| formula | symmetry | case | theory | result |
|---|---|---|---|---|
| TiMo2 | P6_3/mmc, #194 | - | PBEsol | elastic stiffness c33 295.6 GPa; elastic stiffness c44 46.34 GPa; Voigt-Reuss-Hill Poisson ratio ν_VRH 0.361; longitudinal sound speed in the polycrystalline material 6.016 km/s; S-wave velocity of the polycrystalline material 2.804 km/s; θD from the mean sound velocity 369.8 K |
| LiAg2TaSe4 | I-4, #82 | -3% uniaxial deformation along [100] | HSE06 | calculated lowest direct bandgap 2.493 eV; strain-induced change in total energy 1.905 meV per atom; axial stress under uniaxial loading (tensile positive) -0.723 GPa |
| Ta2WCo9 | R3m, #160 | +1% isotropic strain within the (10-10) plane | r2SCAN | c-axis length 18.69 Å; density 12.77 g/cm^3; ⟨dNN⟩ 2.462 Å; minimum first-shell distance around Ta 2.536 Å; maximum distance from Ta to its first-shell neighbors 2.614 Å; strain component in the direction normal to (10-10) -0.711 % |
| MgB2GeO6 | R-3, #148 | pressure: 8 GPa | HSE06 | mean atomic volume 8.3 Å3/atom |